crystal, symmetry, system, theory, result
CaNb2Ir2 intermetallic, "I4/mmm, No. 139", "Mn_Ir defect, on 1 of 10 sublattice sites", r2SCAN meta-GGA, electronic density of states near the Fermi level (within about 0.4 eV) 0.483 states/eV per atom
AgCuAl3 intermetallic, "P-3m1, No. 164", -, r2SCAN+SOC, electronic density of states near the Fermi level (within about 0.4 eV) 0.258 states/eV per atom
LaRu2Ga2 intermetallic, "I4/mmm, No. 139", -, r2SCAN+D3(BJ)-ATM, electronic density of states near the Fermi level (within about 0.4 eV) 0.716 states/eV per atom
Ca3Sb2P, "P63, No. 173", -, DFT-LDA, "electronic density of states near the Fermi level (within about 0.4 eV) 0.194 states/eV per atom; E_mix (ref. CaP and CaSb, both P-62m) 57.02 meV per atom"
MoIr2Al8 intermetallic, "Immm, No. 71", "O_i^{×} defect, cell size N_atoms = 44", mTASK, electronic density of states near the Fermi level (within about 0.4 eV) 0.196 states/eV per atom
Ti4CrCN4, "R3m, No. 160", -, r2SCAN meta-GGA, electronic density of states near the Fermi level (within about 0.4 eV) 0.322 states/eV per atom; spin polarisation of the electronic states near the Fermi level -2.56 %; maximum local spin moment 2.453 μB
TaNb2WSe8 (tantalum niobium tungsten selenide), "Pmm2, No. 25", -, rVV10, electronic density of states near the Fermi level (within about 0.4 eV) 0.620 states/eV per atom
FeSi (iron silicide), "Pm-3m, No. 221", "Os_Fe defect, 6.25% Os-doped", r2SCAN+SOC, electronic density of states near the Fermi level (within about 0.4 eV) 0.386 states/eV per atom
Mg4Ni2PdCu, C2/m, -, HSE12, electronic density of states near the Fermi level (within about 0.4 eV) 0.335 states/eV per atom
Cr2WMoC4 (chromium tungsten molybdenum carbide), "Pmm2, No. 25", -, HSEsol, electronic density of states near the Fermi level (within about 0.4 eV) 0.190 states/eV per atom
Sr2RhGa intermetallic, "R3m, No. 160", "Li_Ga defect, on 1 of 7 sublattice sites", HSE06 hybrid DFT, electronic density of states near the Fermi level (within about 0.4 eV) 0.570 states/eV per atom
TaW6Mo intermetallic, "P4/mmm, No. 123", "Nb_Ta defect, on 1 of 4 sublattice sites", HSE06 hybrid DFT, electronic density of states near the Fermi level (within about 0.4 eV) 0.307 states/eV per atom
Hf3Zr5N8, R-3m, -, N12, electronic density of states near the Fermi level (within about 0.4 eV) 0.317 states/eV per atom
HfTiAuCu intermetallic, "P4mm, No. 99", "Co_Cu defect, 25% Co-doped", AM05, electronic density of states near the Fermi level (within about 0.4 eV) 0.732 states/eV per atom
Ta8Ge5, R-3m, "Si substituting for Ge (12-fold site), 1 in 10", r2SCAN meta-GGA, electronic density of states near the Fermi level (within about 0.4 eV) 0.547 states/eV per atom
GeSi7, "R-3m, No. 166", "As_Ge defect, biaxial ε∥ = +0.8% in (0001) ({111} in cubic indices), 14.3% As", GFN1-xTB (tight binding), electronic density of states near the Fermi level (within about 0.4 eV) 0.688 states/eV per atom